Computed values

Compound & Case & Theory & Remark & U_eff = E(q+1) + E(q−1) − 2E(q) at q = -1 [eV] \\
\hline
C vacancy (V_C) near the SiO$_{2}$/4H-SiC(1$\bar{1}$00) interface & interface 1, 5.6 Å deep in SiC (4H polytype), site with Si coordination number 4 & HSE & one site in one model; this method missed its lab check & 0.08 \\